First-principles data

| Compound | Space group | Method | Isotropic shear modulus μ (Hill approximation) [GPa] | Hill Young's modulus EH [GPa] | Maximum phonon frequency at Γ (simulation cell) [cm-1] | Poisson's ratio νH in the Hill approximation | vL (polycrystal) [km s⁻¹] | Polycrystalline shear wave velocity [km s⁻¹] |
|---|---|---|---|---|---|---|---|---|
| NbAlSrBaO6 | No. 216 | DFT (r2SCAN) | 112.7 | 279.9 | 801.9 | 0.242 | 7.444 | 4.344 |